Computed values

| formula | space group | method | result | observed |
|---|---|---|---|---|
| YBiO3 | No. 161 | r2SCAN | spontaneous polarisation 113 μC/cm²; switching barrier upper bound 145 meV/atom; polar well depth upper bound 145 meV/atom; ideal switching field upper bound 18.7 MV/cm; non-polar reference's energy above the crystal 145 meV/atom | - |
| brownmillerite (Ca2FeAlO5) | - | r2SCAN+U | spontaneous polarisation 41.5 μC/cm²; switching barrier upper bound 101 meV/atom; polar well depth upper bound 101 meV/atom; ideal switching field upper bound 51.2 MV/cm; non-polar reference's energy above the crystal 101 meV/atom | - |
| Ba2InGaO5 | No. 74 | r2SCAN | spontaneous polarisation 0.0 μC/cm² | - |
| MgTi2O5 | No. 36 | r2SCAN | spontaneous polarisation 21.4 μC/cm²; switching barrier upper bound 26.5 meV/atom; polar well depth upper bound 26.5 meV/atom; ideal switching field upper bound 27.8 MV/cm; non-polar reference's energy above the crystal 26.5 meV/atom | - |
| Ba3Lu4O9 | No. 146 | r2SCAN | spontaneous polarisation 2.2 μC/cm²; switching barrier upper bound 1.6 meV/atom; polar well depth upper bound 1.6 meV/atom; ideal switching field upper bound 11.3 MV/cm; non-polar reference's energy above the crystal 1.6 meV/atom | - |
| Zn3WN4 | No. 31 | r2SCAN | spontaneous polarisation 131 μC/cm²; switching barrier upper bound 220 meV/atom; polar well depth upper bound 220 meV/atom; ideal switching field upper bound 39.6 MV/cm; non-polar reference's energy above the crystal 220 meV/atom | - |
| MgTiSiO5 | Cc | r2SCAN | spontaneous polarisation 28.7 μC/cm²; switching barrier upper bound 10.5 meV/atom; polar well depth upper bound 0.0 meV/atom; ideal switching field upper bound 22.8 MV/cm; non-polar reference's energy above the crystal 0.0 meV/atom | - |
| Sr2NbN3 | No. 36 | r2SCAN | spontaneous polarisation 57.8 μC/cm²; switching barrier upper bound 120 meV/atom; polar well depth upper bound 120 meV/atom; ideal switching field upper bound 30.4 MV/cm; non-polar reference's energy above the crystal 120 meV/atom | - |
| Sr2FeGaO5 | No. 36 | r2SCAN+U | spontaneous polarisation 49.9 μC/cm²; switching barrier upper bound 148 meV/atom; polar well depth upper bound 148 meV/atom; ideal switching field upper bound 72.1 MV/cm; non-polar reference's energy above the crystal 148 meV/atom | - |
| Zn3CrN4 | No. 31 | r2SCAN | spontaneous polarisation 144 μC/cm²; switching barrier upper bound 259 meV/atom; polar well depth upper bound 259 meV/atom; ideal switching field upper bound 42.0 MV/cm; non-polar reference's energy above the crystal 259 meV/atom | - |
| orthorhombic KH2PO4 | - | r2SCAN | spontaneous polarisation 6.2 μC/cm²; switching barrier upper bound 9.8 meV/atom; polar well depth upper bound 9.8 meV/atom; ideal switching field upper bound 30.8 MV/cm; non-polar reference's energy above the crystal 9.8 meV/atom | spontaneous polarisation = 5 μC/cm² (maximum spontaneous polarisation) |
| MgFeO(PO4) | No. 9 | r2SCAN+U | spontaneous polarisation 24.3 μC/cm²; switching barrier upper bound 18.6 meV/atom; polar well depth upper bound 9.9 meV/atom; ideal switching field upper bound 40.3 MV/cm; non-polar reference's energy above the crystal 9.9 meV/atom | - |